Compound & Symmetry & System & Functional & Remark & Calculated energy band gap [eV] & measured \\
\hline
trigonal InGa$_{5}$P$_{4}$As$_{2}$ & #156 & - & GW (G₀W₀@PBEsol) & - & 1.12 & - \\
monoclinic GaSb$_{3}$Se$_{3}$Te$_{3}$ & #6 & - & DFT-HSE06 & doubtful: so small a gap may close between the k-points & 0.07 & - \\
rhombohedral Sn$_{3}$GeSi$_{6}$ & #160 & sheared by +2.25% between the [0001] and [11$\bar{2}$0] axes & DFT-HSE06 & - & 0.42 & - \\
cubic BaZrO3 & Pm-3m & - & DD-RSH-CAM & - & 5.91 & band gap = 5.3 eV (cubic perovskite) \\